[DD-RSH-CAM] rhombohedral GaInZnO₄ (space group R3m, #160), Mn interstitial (remark: the guest may have taken a host atom's site; this charge state isn't settled): d_min(Mn–O), q = +4 = 1.79 angstrom, d_min(Mn–O), q = +3 = 1.85 angstrom
[r2SCAN] rutile TiO2 (space group P42/mnm), interstitial Mn: d_min(Mn–O), q = +7 = 1.62 angstrom, d_min(Mn–O), q = +6 = 1.64 angstrom, d_min(Mn–O), q = +4 = 1.82 angstrom, d_min(Mn–O), q = +2 = 1.84 angstrom, d_min(Mn–O), q = +1 = 1.90 angstrom
[HSE06] ZrO2 (space group P42/nmc), Mn on Zr's site: d_min(Mn–O), q = +3 = 1.59 angstrom, off-center displacement of Mn (charge state +3) = 0.00 angstrom, d_min(Mn–O), q = +2 = 1.67 angstrom, off-center displacement of Mn (charge state +2) = 0.52 angstrom, d_min(Mn–O), q = +1 = 1.70 angstrom, off-center displacement of Mn (charge state +1) = 0.00 angstrom